Computed values

Crystal	Symmetry	Case	Functional	Remark	Result
tetragonal rutile stannic oxide	-	carbon incorporated on the oxygen sublattice, total spin moment of 1 μB in the +5 charge state and 0 μB in the +4 charge state, with a metastable structure in the +5 charge state	DD-r2SCAN	it has rearranged away from the named sites; one charge is never the lowest (negative U); the same atoms are lower as another defect; an unsure charge correction	ε(+5/+4) − E$_{v}$ 1.31 eV; E$_{c}$ − ε(+5/+4) 2.68 eV
polar orthorhombic Hf$_{0.5}$Zr$_{0.5}$O$_{2}$ (space group 29) with cation-site Ga at 12.5% and compensating O vacancies on 3.12% of the O sublattice	-	(111) layer under equibiaxial strain of 0%, one Hf$_{14}$Zr$_{14}$Ga$_{4}$O$_{62}$ special quasi-random cell, domain-wall-free switching through Pbcm with oxygen displaced across the cation layers	LDA	the same calculation in r2SCAN+rVV10 missed its lab check; includes an atom's hop to another site; real films switch at far lower fields	intrinsic coercive field from max. dE/dP along the path, forward switching 15.7 MV/cm; intrinsic coercive field for backward switching, from the steepest slope of the energy path 13.1 MV/cm
amorphous form of InGaZnO$_{4}$	-	In atom (bonded to 5 O; 3.27 Å from the defect) at an O vacancy with one H 2.7 Å away (charge -1; as H on metal; the missing O was bonded to 1 In and 3 Zn; the metals nearest to the vacant site are In at 1.4 Å, Zn at 2.2 Å, Zn at 2.4 Å, Zn at 3.0 Å and In at 3.2 Å)	HSE06 on r2SCAN geometries	such values missed their lab check, which had only other elements; a learned potential made the glass; metals trap two of the electrons, and in HSE06 such forms are almost never as stable as charge +1; includes a lasting rearrangement of the glass	¹¹⁵In NQCC (C_Q) -200 MHz
SiO$_{2}$-covered Si$_{3}$N$_{4}$	-	O atom (bonded to 2 Si at 1.61 to 1.67 Å with an angle of 126°; 2.4 Å from the defect's centre; 0.8 Å into the amorphous Si3N4 from the interface) at a Si dangling bond (backed by two N and one O) with added Br (charge 0; 0.2 Å into the amorphous SiO2 from the interface) in a stack	PBEsol ΔSCF on HSE06 geometries	atoms' shifts narrowly missed their lab check; one small model of the interface	ΔBE (O 1s, same atom, with defect minus without) 0.27 eV; O 1s core-level shift in the initial-state approximation, with respect to the same atom in the absence of the defect 0.33 eV; core-hole screening contribution to the O 1s shift with respect to the same atom in the absence of the defect -0.06 eV
I-doped 2H-MoSe$_{2}$ (P63/mmc, 6.25% of Se sites substituted, 2.0×10²¹ cm⁻³)	-	neutral dopants periodically arranged in the layered bulk, cell fixed to the undoped r2SCAN+rVV10 one, spin-orbit interaction omitted	HSE06 on r2SCAN+rVV10 geometries	not checked against measurements; its carriers are neither clearly free nor bound	calculated mean height above the valence band edge of the majority-spin impurity band in the forbidden gap 1.11 eV; calculated lower edge of the spin-up (majority) impurity band in the bandgap relative to E$_{V}$ 0.60 eV; calculated energy from the top of the valence band to the top of the majority-spin impurity band within the bandgap 1.78 eV; occupation of the spin-up (majority) impurity band in the bandgap 84 %; fraction of the majority-spin in-gap impurity band localized on I 9 %; fraction of the majority-spin in-gap impurity band localized on the nearest neighbors of I 72 %
homogeneous gas reaction in which Ti(CH$_{3}$)Br$_{3}$ and Al(CH$_{3}$)$_{3}$ swap ligands to yield Ti(CH$_{3}$)$_{2}$Br$_{2}$ and Al(CH$_{3}$)$_{2}$Br	-	-	transition-state theory with Eckart tunneling on r2SCAN-D4//ωB97X-D3(BJ)	not checked against measurements; a lower saddle may exist; overstated, as the saddle lies below the reactants	log10 k at 100 °C (high-pressure limit, k in cm³ molecule⁻¹ s⁻¹) -17.2; log10 k at 200 °C (high-pressure limit, k in cm³ molecule⁻¹ s⁻¹) -16.8; log10 k at 300 °C (high-pressure limit, k in cm³ molecule⁻¹ s⁻¹) -16.4; log10 k at 400 °C (high-pressure limit, k in cm³ molecule⁻¹ s⁻¹) -16.2
cubic nickel disilicide	Fm-3m, cubic	vanadium incorporated on the nickel sublattice	RPBE on r2SCAN geometries	not checked against measurements	solution energy of V relative to bulk V and bulk Ni 1.28 eV
a-InGaZnO (In:Ga:Zn = 1:2:1)	-	Ga atom (bonded to 4 O at 1.81 to 1.95 Å), quenched structure 5, no defects	HSE06 on r2SCAN geometries	such values missed their lab check; a learned potential made the glass	C_Q(⁷¹Ga) 24.0 MHz
amorphous In-Zn mixed oxide with a molar In-to-Zn ratio of 1:3	-	O atom (bonded to 3 In and 1 Zn; to 2 In and 2 Zn without the defect; 3.19 Å from the defect) at an O vacancy holding one H (charge -1; as H on metal; the missing O was bonded to 3 In and 1 Zn; nearest metals In at 1.6 Å, In at 2.0 Å, Zn at 2.3 Å, In at 2.7 Å and In at 3.6 Å)	r²SCAN	such values missed their lab check; a learned potential made the glass; it may ionize in a larger cell; metals trap two of the electrons, and in HSE06 such forms are almost never as stable as charge +1	oxygen-17 quadrupolar coupling C_Q 2.37 MHz; η$_{Q}$ 0.54
an O vacancy near the interface of amorphous SiO2 on monolayer MoS2	-	4.5 Å into the amorphous SiO2 from interface 1, total charge 0, reaction: Si-Si + H2O → Si-OH + H-Si	HISS	one path at one site in one model; may include a change elsewhere in the stack; the reactants have a lower arrangement; the products have a lower arrangement; not checked against measurements	reaction energy, ΔE -0.74 eV
diffusion of the interstitial F along the coincidence interface of RuAl(110) with Ti-terminated TiN(111)	-	coincidence-site match of 13:21 surface cells, θ = 11.3°, TiN strain 1.7%, -1.2%	RPBE	the same calculation in r2SCAN missed its lab check; an idealized interface	segregation energy relative to the same defect in bulk RuAl (negative = favourable) -2.95 eV
COOH adsorbed on Mo(321) precovered with 6.3 Br per nm²	-	1.11 nm² cell	optB88-vdW//rev-vdW-DF2	the same calculation in rev-vdW-DF2 missed its lab check on clean surfaces	E$_{form}$ (ref. H$_{2}$O(g), CH$_{4}$(g), H$_{2}$(g)) 1.09 eV; ΔE$_{ads}$ relative to the clean surface (positive = weaker adsorption) 0.78 eV
zircon-type hafnium orthosilicate	-	interstitial ruthenium, in the most stable geometry along its diffusion pathway	r²SCAN	the supercell may bias an open shell's anisotropy; not checked against measurements	lowest principal elastic dipole moment at charge +2 and E$_{F}$ = E$_{v}$ (positive sign: defect expands the lattice) 9.0 eV; middle of the three eigenvalues of the elastic dipole P, charge state q = +2, Fermi level pinned at the VBM, P > 0 for expansion 10.7 eV; largest principal elastic dipole component, q = +2, Fermi level referenced to and set at the VBM (positive sign for lattice dilation) 21.5 eV
rock salt zirconium mononitride	Fm-3m, cubic	nickel incorporated on the zirconium sublattice	PBEsol	not checked against measurements	formation energy relative to the unstrained crystal at -1.5% hydrostatic volume strain -25 meV; formation energy relative to the unstrained crystal at +1.5% hydrostatic volume strain 16 meV; ΔE$_{f}$ at -2% biaxial strain in the (001) plane -140 meV; ΔE$_{f}$ at +2% biaxial strain in the (001) plane -40 meV; strain-induced shift in formation energy, uniaxial stress along [100], ε = -1% -25 meV; strain-induced shift in formation energy, uniaxial stress along [100], ε = +1% -4 meV
the product complex of the gas-phase protolysis Pt(CH2CHCH2)2 + HBr → Pt(CH2CHCH2)Br + CH3CHCH2	-	singlet	ωB97M-V//ωB97X-D3(BJ)	not checked against measurements	H$_{rel}$ (298 K, separated reactants as zero) -135.9 kJ mol⁻¹
bare W(110) surface	-	C atom (in C8H21N2Si; bonded to 3 H and C; one of 3 alike) of reacted SiH2(NEt2)2 (split into C8H21N2Si (on W) and H (on W)), adsorbate coverage of 0.67 per nm²	PBEsol ΔSCF on r2SCAN+rVV10 geometries	not checked against measurements; other products may be lower; the hole is probably overscreened in this small cell; a charge-transfer final state, so the main line may lie higher	core-level C 1s binding-energy shift (relative to C bonded to 3 H and C in gaseous SiH2(NEt2)2, after adding the adsorbate-free surface's work function) 0.24 eV
cubic ordered In$_{0.75}$Al$_{0.25}$As	P-43m, cubic	selenium incorporated on the arsenic sublattice, ordered alloy, chemical potentials referenced to the elemental phases	r2SCAN+rVV10 with HSE06 band edges	not checked against measurements	formation energy with the Fermi level at midgap -0.70 eV; energetically most favorable charge state, Fermi level halfway between VBM and CBM 1 e
zinc blende cadmium telluride	-	germanium incorporated on the cadmium sublattice, net spin moment: 0 μB for charge +2, 1 μB for charge +1	DD-r2SCAN	such values missed their lab check	luminescence band width at 0 K for capture of an electron by the defect with charge +2 0.18 eV; PL FWHM (0 K, hole capture, initial charge +1) 0.16 eV
amorphous Ta$_{3}$N$_{5}$ network	-	one Ar atom, min.-energy site, 1 cell, d(center–nearest atom) = 0.55 Å in pristine glass, min. contact d(Ar···N) = 2.60 Å	rev-vdW-DF2 on r2SCAN+rVV10 geometries	not checked against measurements; a learned potential made the glass; bonds of the glass change; counted from a lower form of the glass	E(host + dissolved gas) − E(host) − E(free gas) 1.61 eV
h-BN	P63/mmc	Si on B's site next to a vacancy of N, at the measured lattice, charge -1, spin 1/2, about C2 symmetry, nucleus: B with 3 N at 1.40 to 1.44 Å, 4.13 Å from the atom with the most spin, mean of 2 alike	r2SCAN on HSE06 geometries	in a test radical the isotropic part was over 25% off the all-electron value	isotropic component of the boron-11 hyperfine interaction 4.05 MHz; ¹¹B anisotropic hyperfine constant b (A∥ = a + 2b) 1.04 MHz
α-aluminum oxide	R-3c, rhombohedral	tungsten incorporated on the aluminum sublattice, net spin moment: 0 μB for charge +3, 1 μB for charge +2	HSE06	a lower state was found	ε(+3/+2) − E$_{v}$ 2.31 eV; E$_{c}$ − ε(+3/+2) 5.80 eV
clean ruthenium (0001) surface	-	ordered monolayer of the phosphonic acid C12H27O3P (R-PO(OH)2 → RPO3H* + ½ H2, R = dodecyl), 4.54 molecules per square nanometre, with 2 in the computational cell	rev-vdW-DF2	this kind of calculation missed its lab check	SAM thickness (uncoated surface's top atom to molecules' top atom, H atoms excluded) 14.7 Å
hydroxylated (-111) surface of monoclinic HfO$_{2}$ with 2.3 terminal and 2.3 bridging OH groups per nm²	-	C atom (bonded to H and 2 C; one of 3 alike) of intact adsorbed pyridine, adsorbate coverage of 0.76 per nm²	r2SCAN ΔSCF on r2SCAN+rVV10 geometries	not checked against measurements	C 1s XPS binding-energy shift relative to C bonded to H and 2 C in pyridine vapour, averaged over 3 such atoms -0.03 eV; initial-state part of the C 1s shift (relative to C bonded to H and 2 C in gaseous pyridine, a mean over 3 such atoms) 1.07 eV; final-state (screening) part of the C 1s shift (relative to C bonded to H and 2 C in gaseous pyridine, a mean over 3 such atoms) -1.10 eV
antipolar Pbca phase of HfO$_{2}$ with Mg substituted on 6.25% of the cation sites and 3.12% of the O sites vacant for charge compensation	-	in-plane lattice fixed to the polar phase's (111) plane at 0% biaxial strain, most stable orientation of this phase, one Hf$_{30}$Mg$_{2}$O$_{62}$ special quasirandom structure	HSE06 on r2SCAN+rVV10 geometries	not checked against measurements	energy referenced to the polar Pca21 film -6.0 meV per formula unit